BiSc2O2 (I4/mmm, No. 139)
functional: anisotropic Eliashberg theory in PBEsol, with spin-orbit coupling
superconducting transition temperature from anisotropic Eliashberg theory including spin-orbit coupling: 0.4 K